Simulation summary

Q: What does r²SCAN give for an O atom (bonded to 1 In, 1 Ga and 2 Zn; 3.47 Å from the defect) at interstitial H (charge -1; as a hydroxyl; nearest metals Zn at 2.2 Å, Zn at 2.7 Å, In at 2.7 Å, Zn at 2.7 Å and Zn at 2.8 Å) in amorphous In-Ga-Zn oxide (In:Ga:Zn = 1:1:4) (remark: such values missed their lab check; a learned potential made the glass; it may ionize in a larger cell; metals trap two of the electrons, and in HSE06 such forms are almost never as stable as charge +1)?
A: The quadrupole coupling C_Q of ¹⁷O is 2.29 MHz and the field-gradient asymmetry η is 0.47.